## PaAg2F7 in C2/c
r2SCAN+rVV10 results
crystal density: 7.33 g/cm3
E_compound − E_competing phases: -63 meV per atom
cohesive energy: 4.89 eV/atom